Simulation summary

[r2SCAN+U] MgVF4 (Cmmm): mean V spin magnetic moment including the spin polarization it induces = 3 Bohr magnetons
[r2SCAN] IrPd2Pt6 (C2/m): mean Ir spin magnetic moment including the spin polarization it induces = 0.47 Bohr magnetons, mean Pd spin magnetic moment including the spin polarization it induces = 0.22 Bohr magnetons
[r2SCAN] FeAlW2O8 (P-1): mean Fe spin magnetic moment including the spin polarization it induces = 3.78 Bohr magnetons
[r2SCAN] LaY2Pd (Pnma): mean La spin magnetic moment including the spin polarization it induces = 0.33 Bohr magnetons, mean Y spin magnetic moment including the spin polarization it induces = 0.28 Bohr magnetons